Simulation summary

NiZnAl4 in I4/mcm, No. 140 by r²SCAN => mass density 4.27 g/cm^3, energy above the convex hull of competing phases 30 meV per atom, atomization energy per atom 3.66 eV/atom, total density of states (TDOS) at EF 0.30 per eV per atom
Ti2InN in P63/mmc by r²SCAN => electrical resistivity of a square nanowire 8 nm wide at 300 K (r2SCAN, with any SOC correction) 54.5 μΩ·cm, electron Drude lifetime τD at T = 300 K from r2SCAN, with spin–orbit correction if any 12.6 fs, phonon contribution to the resistivity at 77 K from Ziman's formula with the r2SCAN functional and any spin-orbit coupling (SOC) correction 2.89 μΩ·cm, ħω_p (r2SCAN, incl. any SOC correction) 3.40 eV, temperature coefficient of the phonon-limited resistivity at 300 K (r2SCAN, with any spin-orbit correction) 0.424 % per K, resistivity anisotropy ρ_max/ρ_min 1.09
Ca2BeSi2O7 in P-421m, No. 113 by Boltzmann equation in r2SCAN => Wigner coherence term as a fraction of the total lattice thermal conductivity at 300 K (r2SCAN, Boltzmann transport) 18.83 %, ratio of maximum to minimum directional lattice thermal conductivity at 300 K from the Boltzmann transport equation with the r2SCAN functional 1.42, r2SCAN phonon thermal conductivity κph in the direction of poorest heat conduction at 300 K 2.74 W/mK, r2SCAN BTE mode-averaged phonon linewidth normalized by frequency at 300 K 2.54 %, r2SCAN BTE lattice thermal conductivity at 300 K, averaged over x, y and z 3.51 W/mK
potassium orthonitrate in Pnma, No. 62 by HSE => calculated electronic band gap 5.41 eV